First-principles data

| formula | symmetry | system | functional | calculated band gap [eV] | expt. |
|---|---|---|---|---|---|
| Na₄GaAlTa₂O₁₀ | Pmc2₁, #26 | - | HSE | 4.29 | - |
| VO(AsO4) | P4/n | - | HSE | 3.81 | - |
| In₂SeS₂ | R3̄m, #166 | - | HSE | 1.06 | - |
| AlOF | Pmn21 | - | r²SCAN | 5.39 | - |
| Hf₂ZrO₃ | P6̄2m, #189 | - | HSE | 0.18 | - |
| AgRh₂Ir₃Sb₄Te₂Se₆ | P1̄, #2 | - | r2SCAN+rVV10 | 0.00 | - |
| CdZnInSbTe2 | Cc | - | DD-r2SCANH with spin-orbit coupling | 1.19 | - |
| Li₂BeSnTe₄ | I4̄, #82 | - | r2SCAN+rVV10 | 1.28 | - |
| InGa₃S₄ | Pnma, #62 | - | HSE | 2.56 | - |
| Ruddlesden-Popper barium orthostannate | I4/mmm, #139 | - | G0W0 with spin-orbit coupling | 4.80 | - |
| Zr2CdC | R-3m | - | GGA-PBEsol | 0.00 | - |
| SiS2 | Pna21 | - | HSE | 4.14 | - |
| ZnAl₂B₆ | R3̄m, #166 | spin-unpolarized | r2SCAN+rVV10 | 0.00 | - |
| Ba₂PbTiO₆ | Fm3̄m, #225 | - | r²SCAN | 1.95 | - |
| Zn₃H₂Br₄ | Fdd2, #43 | - | HSE | 4.93 | - |
| SiO2 | I-42d | - | HSE | 7.42 | SiO2 (phase not stated): band gap 9.0 eV (indirect) |
| HgIn2Te4 | P-42m | - | r2SCAN+rVV10 | 1.05 | HgIn2Te4 (defect chalcopyrite (uncertain), I-4): band gap 0.86 eV (298 K) |
| LaLu3Pd2 | P4/mmm | - | r²SCAN | 0.00 | - |
| Cs₂Hf₃O₆(O₂) | Immm, #71 | - | r2SCAN0 | 3.10 | - |
| ZrMo2O8 | C2/c | - | HSE | 4.01 | - |
| W₄O₇ | Fd3̄m, #227 | - | r2SCAN+U | 1.28 | - |
| Ga₄Zr₃O₁₂ | P4/nbm, #125 | - | HSE | 5.25 | - |
| AlTiSbO₆ | P4₂nm, #102 | - | r2SCAN+U | 2.28 | - |
| MnTiSiO₅ | C2/c, #15 | - | r2SCAN+U | 2.73 | - |
| Ba12Hf6Zr5TiO36 | C2/m | - | HSE | 4.45 | - |
| Ba3Au2Al2O5 | I213 | - | r²SCAN | 2.19 | - |
| SrGa2O4 | P21/m | - | r2SCANh | 4.90 | SrGa2O4 (phase not stated): optical gap 4.7 eV (optical absorption) |
| Mo3C2 | R-3m | - | r²SCAN | 0.00 | Mo3C2 (complex hexagonal, P63/mmc): band gap 0 eV (a metal, no gap) |
| TiNbO₄ | P2₁2₁2, #18 | - | r2SCAN+U | 0.36 | - |
| CsKAs | R-3m | - | DD-RSH-CAM with spin-orbit coupling | 0.95 | - |
| Ag₃Pb₂Sn₃P₆ | I4̄3m, #217 | - | HSE | 1.30 | - |
| cubic K3Sb | Fm-3m | - | r2SCANh | 1.71 | band gap 1.4 eV (cubic, p-type photocathode) |